Boltzmann equation in r2SCAN+rVV10 run on InGeTe (R-3m) (remark: without scattering by electrons) finished: ratio of the best direction's lattice thermal conductivity to the worst's at 300 K by the Boltzmann equation in r2SCAN = 7.87, lattice thermal conductivity in its worst direction at 300 K by the Boltzmann equation in r2SCAN = 1.70 W/(m K), mean lattice thermal conductivity in r2SCAN with dispersion forces at 300 K = 9.46 W/(m K)
Boltzmann equation in r2SCAN+rVV10 run on Bi8Te3 (R-3m) finished: share of the lattice thermal conductivity that is tunnelling between modes at 300 K by the Boltzmann equation in r2SCAN = 8.54 %, mean width of the phonons, as a share of their frequency, in r2SCAN with dispersion forces at 300 K = 1.4 %
DFT (r2SCAN) run on intermetallic ZnIn (P63/mmc) finished: bulk modulus = 55 GPa
the bands' velocities (r2SCAN, with PBEsol's spin-orbit correction) run on intermetallic NaPt5Be4 (Pmmm), spin-orbit: if heavy finished: plasma energy in r2SCAN, with any correction for spin-orbit coupling = 5.64 eV
DFT (r2SCAN) run on Zn3BeS4 (I-42m), temperature: 300 finished: lattice thermal conductivity along c at 300 K by the Boltzmann equation in r2SCAN = 19.67 W/(m K)
r2SCAN+U run on Cu2CoSiO5 (C2/m) finished: formation energy = -1.67 eV/atom
r2SCAN+U run on Sr2MgWO6 (I4/m) finished: calculated band gap = 3.56 eV [expt.: optical gap 3.6 eV (onset of absorption, approximate)]
DFT (r2SCAN) run on calcium scandium lead oxide (Ca2Sc2Pb2O) (I4/mmm), (001) face finished: work function = 2.95 eV
DFT (r2SCAN) run on CsBiMo2O8 (Pccm) finished: magnetic moment = 0.00 μB/atom
DFT (r2SCAN) run on ZnHfN2 (P3m1), (10-11) surface finished: surface energy = 1.49 J/m2
r2SCAN+rVV10 run on intermetallic Sr2ZnAl (R3m) finished: formation energy = -0.20 eV/atom
r2SCAN+rVV10 run on gallium telluride (Ga2Te5) (I4/m) finished: volume = 31.4 Å³/atom
DFT (r2SCAN) run on AgCuZnGeTe4 (I-4), (102) surface finished: surface energy = 0.33 J/m2
r2SCAN+rVV10 run on Al2GeTe(102) surface (I-42d) finished: surface energy = 0.83 J/m2
DFT (PBEsol) run on LiBa2Sn6 (P-3m1) finished: bulk modulus = 37 GPa
DFT (r2SCAN) run on Ca2PtIrO6 (C2/m) finished: magnetic moment = 0.00 μB/atom